Within r2SCAN+rVV10, a neutral O atom on As's site in clean (110) surface of GaAs (1.35 nm² slab cell) (remark: includes a rearrangement of the surface; the dopant has lost some of that site's bonds) is found to have a mean length of the O atom's bonds to the host (in the second atomic layer) of 1.96 Å.